Simulation summary

- ordered Sc$_{0.4}$In$_{0.2}$Al$_{0.4}$N (No. 166), (0001) in-plane biaxial strain of -2.4%: r²SCAN strain normal to the (0001) plane 0.891 %
- Sc$_{3}$In$_{2}$Al$_{2}$N$_{7}$ (No. 166), (0001) in-plane biaxial strain of +2%: HSE06 strain normal to the (0001) plane -0.790 %
- InGa$_{5}$Sb$_{6}$ (No. 146), (0001) in-plane biaxial strain of +1%: r²SCAN strain normal to the (0001) plane -0.355 %
- ordered Sc$_{0.25}$Al$_{0.75}$N (No. 156), (0001) in-plane biaxial strain of -1%: r²SCAN strain normal to the (0001) plane 0.710 %